Hf5N5O2 (C2/m), +0.8% biaxial strain in the (001) plane by DFT (PBE) -> DOS near EF (about ±0.4 eV) 0.113 states/eV per atom, strain energy per atom 2.395 meV atom⁻¹, mean in-plane normal stress in the tension-positive convention 4.155 GPa